Calculated properties

Crystal  System  Functional  Remark  Result
MoCl5 adsorbed on amorphous SiO2 with 4.1 F per nm²  coverage 0.69 per nm², intact  HSE06-D3//r2SCAN+rVV10  not checked against measurements; one small patch, and a learned potential made the glass; the surface is metastable, as it has a lower form  adsorption energy (negative if bound) -0.89 eV
SiH(NMe2)3 adsorbed on Si(111), with one CH3 on each top Si atom  coverage 0.87 per nm², intact  ωB97M-V//r2SCAN+rVV10  not checked against measurements  adsorption energy (negative if bound) -0.57 eV
CH3CH(CH3)CHC(CH3)CH3 adsorbed on the Ru(0001) surface  -  r2SCAN+rVV10//rev-vdW-DF2  the same calculation in rev-vdW-DF2 missed its lab check  adsorption energy (negative if bound) -1.75 eV; formation energy (against CH4(g) and H2(g)) 3.99 eV
CoCp(CO)2 adsorbed on AlN(0001), with NH2 on three in four of the top Al atoms and NH3 on the rest  molecularly adsorbed at 1.00 per nm²  RPBE-D3//r2SCAN+rVV10  not checked against measurements; the slab has an unscreened polarization field  adsorption energy (negative if bound) -0.58 eV
Ru(EtCp)2 adsorbed on bare RuAl(110)  molecularly adsorbed at 1.00 per nm²  vdW-DF2  the same calculation in r2SCAN+rVV10 missed its lab check; partly dissociated, with a bond stretched by over 18%; at best metastable, as a reacted form is lower in r2SCAN+rVV10  adsorption energy (negative if bound) -0.15 eV
(di-sec-butylamino)silane adsorbed on hydroxylated α-Al2O3(0001), with 15.3 bridging OH per nm²  molecularly adsorbed at 0.73 per nm²  ωB97M-V//r2SCAN+rVV10  not checked against measurements  adsorption energy (negative if bound) -0.91 eV
CH3F on a distorted clean cubic TaN(100) surface  molecularly adsorbed at 0.65 per nm²  rev-vdW-DF2  the same calculation in r2SCAN+rVV10 missed its lab check; the thin slab distorts; the surface is metastable, as it has a lower form; at best metastable, as a reacted form is lower in r2SCAN+rVV10  adsorption energy (negative if bound) -0.50 eV
CoCp(CO)2 adsorbed on hydroxylated monoclinic ZrO2(-111), with 4.5 bridging OH per nm²  molecularly adsorbed at 0.75 per nm²  HSE06-D3//r2SCAN+rVV10  not checked against measurements  adsorption energy (negative if bound) -0.99 eV